First-principles data

Within HISS, the Li<sub>Ag</sub> defect (site 3 of 5) in intermetallic PdAg<sub>5</sub>Sn<sub>2</sub> (P3m1, No. 156) (x_Li = 20%) is found to have a D(E) averaged from about 0.4 eV below to about 0.4 eV above E<sub>F</sub> of 0.269 states/eV per atom.

intermetallic Pt<sub>8</sub>In (I4/mmm, No. 139) was studied in HISS, where its calculated band gap equals 0.00 eV.